Q: What does LDA give for wurtzite AlN alloyed with Yb at 33.3% of the cation sites (no applied stress, one SQS realization with cell contents Al₃₂Yb₁₆N₄₈, uniformly poled (one domain)) (remark: the same calculation in r2SCAN+rVV10 missed its lab check)?
A: The piezoelectric charge coefficient (d33) is 21.6 pm/V, the piezoelectric charge coefficient (d31) is -8.8 pm/V, the piezoelectric charge coefficient (d15) is -4.1 pm/V and the d33,f (clamped film, along c) is 10.91 pm/V.

Q: What does ωB97M-V/SMD//B3LYP-D4 give for Si–Si bond cleavage in the SiGe cluster model SiH(GeH₃)(SiH₃)-SiH₃ by OH⁻ in aqueous solution (3 additional explicit H₂O, etchant at 1 mol L⁻¹, associative reaction path) (remark: this method missed its lab check)?
A: The gas-phase electronic contribution to the activation free energy at 25 °C is -80.7 kJ mol⁻¹, the continuum solvation term of the activation Gibbs energy ΔG‡ at 25 °C is 77.2 kJ mol⁻¹, the zero-point energy contribution to the Gibbs free energy of activation at 25 °C is 11.1 kJ mol⁻¹, the thermal enthalpy correction to ΔG‡ (excluding ZPE) at 25 °C is -0.5 kJ mol⁻¹ and the entropic barrier −TΔS‡ at 25 °C is 53.9 kJ mol⁻¹.

Q: What does optB88-vdW//r²SCAN+rVV10 give for the reaction Si-H* + aniline → Si-NHPh* + H2 on (0001)-oriented β-Si₃N₄ surface exposing 6.0 Si-H sites/nm² and 6.0 NH sites/nm² (in-plane cell area 1.50 nm²) (remark: r2SCAN+rVV10 missed its lab check on barriers)?
A: The transition-state energy relative to the adsorbed state is 2.39 eV and the ΔE‡ relative to the separated reactants is 1.64 eV.

Q: What does ωB97M-V//ωB97X-D3(BJ) give for the gas-phase dissociative ionization e⁻ + Ir(allyl)(CO) → Ir(CO) + allyl⁺ + 2 e⁻ (remark: not checked against measurements)?
A: The 0 K thermochemical threshold energy is 10.89 eV.